{"compound": "AlBPSb", "space_group": "Pm", "method": "GGA-PBEsol", "E_f [eV atom⁻¹]": 0.06}
{"compound": "K₃MnCl₅", "space_group": "I4/mcm", "method": "PET-OMat-S (machine-learned potential)", "E_f [eV atom⁻¹]": -1.84}
{"compound": "Ni5Sn", "space_group": "Cmmm", "method": "PET-OMat-S (machine-learned potential)", "E_f [eV atom⁻¹]": -0.08}
{"compound": "NaSnF₂I", "space_group": "P2₁/m", "method": "DFT-LDA", "remark": "doubtful: it includes the strain energy of another functional's geometry", "E_f [eV atom⁻¹]": -2.18}
{"compound": "TlPtPO₆", "space_group": "P312", "method": "GGA-PBEsol", "E_f [eV atom⁻¹]": -1.23}
{"compound": "InB₄PSb₄", "space_group": "I-4", "method": "r²SCAN", "E_f [eV atom⁻¹]": 0.29}
{"compound": "Ti₂SiMoC₄", "space_group": "P3m1", "method": "GGA-PBEsol", "E_f [eV atom⁻¹]": 0.06}
{"compound": "Rh7Au", "space_group": "Fm-3m", "method": "MS-PBEl", "E_f [eV atom⁻¹]": 0.11}